First-principles data

mBEEF gives L12 PdCu3 [Pm-3m] a density of states within about 0.2 eV of the Fermi energy of 0.373 states/eV per atom and a ⟨vF⟩ of 7.128 10⁵ m/s.
PBEsol gives the (100) surface plane of BaCu2Sb2 [P4/nmm] (d_slab = 6.9 Å) a calculated bandgap energy of 0.0 eV.
r2SCAN+SOC gives a neutral vacancy on the silicon sublattice (site 3 of 3) in La2TiIr3Si4 [P-4m2] (simulation box of 30 atoms) a density of states within about 0.4 eV of the Fermi energy of 0.645 states/eV per atom.
PBEsol gives the (111) surface of Cs2GeBr6 [Fm-3m] (12.3 Å film) a conduction band minimum below the vacuum level of 5.0 eV.
SCAN+rVV10 predicts that a neutral vacancy on the tellurium sublattice in VTe4 [Cccm] (simulation box of 30 atoms) (remark: doubtful: the moment doesn't fit the electron count, so bands are partly filled on this k-mesh) has a total spin moment ms of the cell of 6.89 μ_B and a maximum local spin moment of 1.678 μ_B.
PET-OMat-S (machine-learned potential) gives Nb4Sn3 [I4/mmm] a lowest ω_opt(Γ) (< 0 if imaginary) of 67.29 cm^-1.
r2SCAN predicts that the (100) surface plane of Fe5Ga [C2/m] (d_slab = 13.8 Å) has a magnetic moment per atom of 2.2 μB per atom.
r2SCAN predicts that the (010) surface plane of LaCoAl [C2/m] (d_slab = 8.9 Å) has a surface energy γ of 1.4 J m-2.
r2SCAN predicts that the (11-20) surface plane of CsCO3 [R-3c] (d_slab = 8.9 Å) has an average nearest-neighbor distance of 1.614 Å, a film thickness measured between the outermost atomic centers of 7.435 Å and a minimum atomic pair distance r_min of 1.257 Å.
PBEsol predicts that tetragonal TlS [I4/mcm] has a calculated gap between the highest occupied and lowest unoccupied levels of 0.193 eV.
HSE06 predicts that the (11-20) surface plane of Li2BaSrSb2 [P-3m1] (d_slab = 12.1 Å) has a surface energy γ of 0.6 J m-2.
PBEsol predicts that the (11-20) surface plane of Hf2AsP [R3m] (d_slab = 5.5 Å) has a surface energy γ of 1.9 J m-2.